DFT results

Q: What does RPBE//rev-vdW-DF2 give for the reaction Rh(C2H4)2(Cp)* → Rh(cyclo[CCHCHCHCH])(C2H4)2* + H* on Rh(111) precovered with 7.6 CO per nm² (1.57 nm² cell) (remark: the reactant is unbound in this method, so this means little)?
A: The activation barrier from the adsorbed reactant is 0.82 eV.

Q: What does r2SCAN+rVV10//rev-vdW-DF2 give for the reaction Al(CH3)2Cl2* → Al(CH3)Cl2* + CH3* on Al-terminated NiAl(100) (remark: the same calculation in rev-vdW-DF2 missed its lab check; the barrier may be too low, as DFT didn't follow the whole path; the top lies below the separated reactants or products)?
A: The activation barrier from the adsorbed reactant is -0.05 eV.

Task: estimate the optB88-vdW//rev-vdW-DF2 result for the reaction Si2H6* → SiH3SiH2* + H* on Co/Si-terminated CoSi(100) precovered with 1.9 (EtCp) per nm² (1.56 nm² cell) (remark: the same calculation in rev-vdW-DF2 missed its lab check on clean surfaces' barriers; it may split as it lands).
Answer: activation barrier from the adsorbed reactant 0.33 eV

Q: What does optB88-vdW//rev-vdW-DF2 give for the reaction Ir(cyclo[C(CH2)CHCHCHCH])* → Ir* + cyclo[C(CH2)CHCHCHCH]* on Ir(211) precovered with 3.7 O per nm² (1.09 nm² cell) (remark: the same calculation in rev-vdW-DF2 missed its lab check on clean surfaces' barriers; the barrier may be far too high, as the path may not begin at the reactant's lowest pose; the layer rearranges into a higher form than its reference, and a lower one may exist; DFT didn't follow the whole path)?
A: The activation barrier from the adsorbed reactant is 1.82 eV and the reverse activation barrier from the separately adsorbed products is 1.33 eV.

Task: estimate the r2SCAN+rVV10//rev-vdW-DF2 result for the reaction (CH3)2NNH2* → N(CH3)2* + NH2* on Ru(0001) precovered with 1.3 dmbd per nm² (1.59 nm² cell, dmbd: 2,3-dimethylbutadiene) (remark: the same calculation in rev-vdW-DF2 missed its lab check on clean surfaces' barriers).
Answer: activation barrier from the adsorbed reactant 0.42 eV

Task: estimate the r2SCAN+rVV10//rev-vdW-DF2 result for the reaction SiBr3Cl* → SiBr2Cl* + Br* on Sc/Si-terminated ScSi(010) (axes c < a < b) (remark: the same calculation in rev-vdW-DF2 missed its lab check; it probably has a faster way to split; the saddle is mainly another motion than the bond's breaking).
Answer: activation barrier from the adsorbed reactant 0.00 eV and energy of the transition state relative to the gas-phase reactant -3.13 eV

Task: estimate the r2SCAN+rVV10//rev-vdW-DF2 result for the reaction SiClCH2CHCH2* → CH2CHCH2* + SiCl* on Ni/Si-terminated NiSi(010) (axes b < a < c) (remark: the same calculation in rev-vdW-DF2 missed its lab check).
Answer: activation barrier from the adsorbed reactant 1.06 eV

Q: What does r2SCAN+rVV10//rev-vdW-DF2 give for the reaction N2H4* → 2 NH2* on Mo(110) precovered with 1.1 PhMe per nm² (1.75 nm² cell) (remark: the same calculation in rev-vdW-DF2 missed its lab check on clean surfaces' barriers)?
A: The activation barrier from the adsorbed reactant is 0.37 eV and the reverse activation barrier from the separately adsorbed products is 3.20 eV.

Q: What does RPBE//rev-vdW-DF2 give for the reaction Hf(CH3O)(MeCp)(CH3)* → Hf(CH3O)(MeCp)* + CH3* on Hf/N-terminated HfN(100) (remark: the saddle has no imaginary mode on a rigid slab)?
A: The activation barrier from the adsorbed reactant is 0.58 eV.

Q: What does rev-vdW-DF2 give for the reaction Cu(P(CH3)3)(acac)* → Cu(acac)* + P(CH3)3* on Al/Cu-terminated η2-CuAl(001) (axes b < c < a) (acac: acetylacetonate) (remark: this method missed its lab check)?
A: The activation barrier from the adsorbed reactant is 0.76 eV and the energy of the transition state relative to the gas-phase reactant is -2.50 eV.

Task: estimate the RPBE//rev-vdW-DF2 result for the transfer of HN(CH₃)₂ from adsorbed Ta(HN(CH₃)₂)(NH) onto the N-terminated ε-TaN(10-11) surface to leave adsorbed Ta(NH).
Answer: activation barrier from the adsorbed reactant 0.84 eV

Q: What does r2SCAN+rVV10//rev-vdW-DF2 give for the Pt(CH₃)₂(CO)₂* fragmentation step giving Pt(CH₃)(CO)₂* + CH₃* on an Pt(111) slab (remark: the same calculation in rev-vdW-DF2 missed its lab check)?
A: The activation barrier from the adsorbed reactant is 0.62 eV and the energy of the transition state relative to the gas-phase reactant is -2.61 eV.